With r2SCAN with HSE06 band edges, we obtain for Ba incorporated on the Rb sublattice in 6H-rubidium magnesium fluoride (site 2b at 0 0 0.25) (remark: further charges may be stable) a transition level above valence band (+1/0) of 8.67 eV and a transition level below conduction band (+1/0) of 0.62 eV. With PBE0, we obtain for a pair made of Zn incorporated on the Al sublattice and S incorporated on the N sublattice in wurtzite aluminum nitride a transition level above valence band (+1/0) of 0.70 eV. With HSE, we obtain for Al incorporated on the Si sublattice in dibarium trisilicate [P21/c] (site 4e at 0.47 0.68 0.31) a transition level above valence band (0/-1) of 1.23 eV and a transition level below conduction band (0/-1) of 5.07 eV. With r2SCAN+rVV10 with HSE06 band edges, we obtain for Sn incorporated on the In sublattice in InAsSe3 [Cmc21] (remark: further charges may be stable) a transition level above valence band (+1/-1) of 0.86 eV and a transition level below conduction band (+1/-1) of 0.36 eV. With r²SCAN, we obtain for a pair made of an O self-interstitial and an O self-interstitial in α-quartz silica [P3221] (remark: O_i–O_i(-3) is lower with its parts further apart; O_i–O_i(-3) may not be converged) a transition level above valence band (-2/-3) of 5.99 eV. With HSE, we obtain for La vacancy in SrLaAgSe2S [Cmcm] (remark: further charges may be stable) a transition level above valence band (+1/0) of 0.93 eV, a transition level below conduction band (+1/0) of 1.38 eV, a transition level above valence band (0/-3) of 0.95 eV and a transition level below conduction band (0/-3) of 1.36 eV. With r2SCAN with HSE06 band edges, we obtain for Sb vacancy in TbPtSb [F-43m] (remark: further charges may be stable; 4f levels left out) a transition level above valence band (+1/0) of 0.18 eV and a transition level below conduction band (+1/0) of 0.63 eV. With HSE, we obtain for N on S's site in Janus SnSeS [P3m1] a transition level above valence band (0/-1) of 1.00 eV and a transition level below conduction band (0/-1) of 0.62 eV.